DFT results

Task: estimate the SevenNet-0 (machine-learned potential) result for a neutral H-site vacancy (V_H) in BaHSI (No. 186) (32-atom cell, μi = μi(pure element)).
Answer: formation energy E_f 1.23 eV

Q: What does PBEsol give for Ca₂Ag₃In₂ (No. 12)?
A: The electronic density of states near the Fermi level (within about 0.2 eV) is 0.520 states/eV per atom.

Q: What does PBEsol give for an Ag substitutional on Zn (Ag_Zn) in Y₂CuZnAs₂O₂ (No. 115) (site fraction 1/4) (remark: doubtful)?
A: The energy of substitution is 0.91 eV.

Q: What does r²SCAN give for BaLaNiRuO6 (I-4)?
A: The calculated bandgap energy is 0.91 eV.

Task: estimate the PBEsol result for the (001) surface of TiNiCu2 (P4/nmm) (10.4 Å film).
Answer: calculated bandgap energy 0.00 eV

Q: What does r²SCAN give for MgTaOs₂ (No. 123)?
A: The a-axis lattice constant is 3.150 angstrom, the c-axis lattice parameter is 6.228 angstrom, the ρ_calc is 15.74 g/cc, the mean nearest-neighbor separation is 2.708 angstrom and the mean separation ⟨d⟩ between tantalum and its 8 closest neighbors is 2.698 angstrom.

Task: estimate the r²SCAN result for CaHf₄Zn₅ (No. 123).
Answer: a-axis lattice constant 3.335 angstrom, c-axis lattice parameter 16.77 angstrom, ρ_calc 9.624 g/cc, mean nearest-neighbor separation 2.853 angstrom and shortest interatomic distance d_min 2.789 angstrom

Task: estimate the HSE06 result for a neutral Ir vacancy (site 1 of 4) in Sc2ZrIr9 (P4/mmm) (24-atom cell).
Answer: electronic density of states near the Fermi level (within about 0.4 eV) 0.685 states/eV per atom

Q: What does HSE06 give for a Sb substitutional on S (Sb_S) in CsIrS₂ (No. 194) (site fraction 1/16) (remark: doubtful: the cells may be in different spin or electronic states, so their differences needn't come from the stated change)?
A: The calculated widest gap in the density of states around EF is 1.367 eV, the calculated energy of the lowest unoccupied state relative to the highest occupied state is 0.000 eV, the total spin moment ms of the cell is 0.500 μB and the largest local magnetic moment (spin contribution) is 0.121 μB.

Q: What does r²SCAN give for a MgAg₂Cu(100) slab (No. 139) (4.0 Å slab)?
A: The surface energy is 1.04 J m-2.

Q: What does LDA (VWN) give for an Y₂CuGa(110) slab (No. 225) (12.3 Å slab) (remark: doubtful)?
A: The electronic density of states near the Fermi level (within about 0.2 eV) is 0.743 states/eV per atom.

Q: What does sX-LDA give for a RbKMgH₄(100) slab (No. 107) (8.1 Å slab) (remark: doubtful: it includes the strain energy of another functional's geometry)?
A: The surface energy is 0.41 J m-2.

Q: What does r²SCAN give for a neutral Ga vacancy in TiNb2Ga4 (I4/mmm) (28-atom cell)?
A: The electronic density of states near the Fermi level (within about 0.4 eV) is 0.492 states/eV per atom.

Q: What does PET-OMAD-S (machine-learned potential) give for a neutral Zr-site vacancy (V_Zr) in Hf₂ZrS₄Te₂ (No. 156) (36-atom cell, μi = μi(pure element)) (remark: doubtful: it includes the strain energy of another functional's geometry)?
A: The formation energy E_f is 4.80 eV.

Q: What does r²SCAN give for an In substitutional on Zn (In_Zn) (site 2 of 3) in Cd₃HgZn₃Te₇ (No. 8) (site fraction 1/9)?
A: The a-axis lattice constant is 15.02 angstrom, the b lattice parameter is 4.547 angstrom, the c-axis lattice parameter is 13.54 angstrom, the mean distance between the dopant and its 4 nearest neighbours is 2.898 angstrom and the volume change per atom is 1.924 %.

Q: What does LDA give for a NaCl-type cerium monoxide(001) slab (14.8 Å slab)?
A: The work function is 1.42 eV.

Task: estimate the r2SCAN+rVV10 result for the (100) surface of Y5CS5 (C2/m) (5.7 Å film).
Answer: calculated bandgap energy 0.00 eV

Q: What does r²SCAN give for WAlC2 (P3m1)?
A: The a-axis lattice constant is 3.310 angstrom and the c-axis lattice parameter is 5.322 angstrom.

Q: What does r2SCAN+rVV10 give for a Sr substitutional on La (Sr_La) in lanthanum orthoantimonate (No. 15) (site fraction 1/8)?
A: The total spin moment ms of the cell is 1 μB and the largest local magnetic moment (spin contribution) is 0.159 μB.

Q: What does r2SCAN+D3(BJ) give for a Bi₂InO₄F(010) slab (No. 12) (3.4 Å slab)?
A: The surface energy is 0.74 J m-2.

Task: estimate the HSE06 result for a neutral Sc-site vacancy (V_Sc) (next to 4 In and 8 Sc) in ordered Sc₃In₀.₅Ga₀.₅ (No. 123) (32-atom cell, μi = μi(pure element)) (remark: doubtful: it includes the strain energy of another functional's geometry).
Answer: formation energy E_f 1.22 eV

Task: estimate the LDA result for Sc₃SiTe₂ (No. 12).
Answer: electronic density of states near the Fermi level (within about 0.4 eV) 0.440 states/eV per atom

Q: What does rev-vdW-DF2 give for a nanosheet of InSiS₃ (No. 162) (layer count 2)?
A: The cleavage energy is 0.29 J m-2.

Task: estimate the PET-OMAD-S (machine-learned potential) result for a Hf substitutional on Sc (Hf_Sc) (8-fold site) in YSc₄Ir₅ (No. 123) (site fraction 1/16).
Answer: energy of substitution -0.10 eV